PET-OMat-S (machine-learned potential) run on Ta7V (#47) finished: cell volume per atom = 17.7 Å^3/atom
LAK run on CaOSnSr2 (#123) finished: cell volume per atom = 26.5 Å^3/atom
PET-OMat-S (machine-learned potential) run on Cd2O10P2U (#12) finished: cell volume per atom = 14.9 Å^3/atom
PET-OMAD-S (machine-learned potential) run on Ba3OS4Si (#160), P = 1 GPa finished: cell volume per atom = 26.5 Å^3/atom